First-principles data

formula  space group  system  theory  remark  result
aqueous conversion of [Fe(NH2OH)(H2O)5]²⁺ (octahedral, quintet, ligand bound by 1 O on N, protonated at amine N) to [Fe(NH2OH)(H2O)5]²⁺ (octahedral, quintet, ligand bound by 1 O on NH, protonated at coordinated O on N)  -  ligand, in any protonation state: hydroxylamine  PBE0-D3(BJ)/SMD//B3LYP-D4 with no outer waters  not checked against measurements  standard Gibbs energy difference (products − reactants) at 25 °C 20.3 kJ mol⁻¹
θ-CuGa2  P4/mmm  -  PBEsol  not checked against measurements  squared Drude plasma frequency (ħω_p)² along a 71.3 eV²; c-axis Drude plasma energy squared 45.3 eV²
O migration toward the Si-terminated (011) face of IrSi from below  -  axes b < a < c, 1.3 O atoms/nm², from its most stable site up to 2.15 Å deep to that on the surface  RPBE + harmonic transition-state theory on rescaled rev-vdW-DF2 geometries and vibrations  not checked against measurements  base-10 logarithm of the rate constant in s⁻¹ at 200 °C 4.4; base-10 logarithm of the rate constant in s⁻¹ at 300 °C 5.9; base-10 logarithm of the rate constant in s⁻¹ at 400 °C 7.0
the gas-phase dissociative electron attachment e⁻ + YCl3(C2H4) → YCl3⁻ + C2H4  -  -  CCSD(T)//ωB97X-D3(BJ)  not checked against measurements  thermochemical threshold at 0 K -0.74 eV